In experiments on TiN (Fm-3m), the work function is 3.75 eV. LDA gives a (110)-oriented surface of osbornite (titanium nitride) (10.4 Å slab) a workfunction of 3.1 eV.
PBE predicts that an isolated sheet of PtCdSb3 in I4mm, tetragonal (1L) (remark: doubtful) has a workfunction of 4.4 eV.
PBEsol gives a (001) film of WMo (about 10 Å thick ({211} on the underlying cubic axes), with Ge for the outermost W) a workfunction of 4.6 eV.
r²SCAN predicts that the (001) surface of CoAl2 in I4/mmm (8.3 Å film) has a workfunction of 3.2 eV.
optB88-vdW predicts that a (010)-oriented surface of NiAl3 (nickel trialuminide) in Pnma, orthorhombic (11.0 Å slab) has a workfunction of 3.8 eV.
PBE gives Nb2MoCN2(11-20) surface in P-6m2, hexagonal (7.4 Å slab) a workfunction of 4.1 eV.
LDA gives a (101)-oriented surface of SrFe2As2 (Sr-122) in I4/mmm, tetragonal (7.5 Å slab) a workfunction of 4.0 eV.
PBE gives CoCuSi2(010) surface in Pmn21, orthorhombic (10.3 Å slab) a workfunction of 4.6 eV.